| Compound | Space group | Case | Method | Remark | Result |
|---|---|---|---|---|---|
| wurtz-stannite ZnCu2SiS4 | - | P = 2.5 GPa | GGA-PBEsol | without LO-TO splitting | highest zone-center phonon 526 cm⁻¹ |
| tetragonal GaAgMg2Te4 | I-42m, #121 | - | HISS | - | elastic Debye temperature 192.3 K |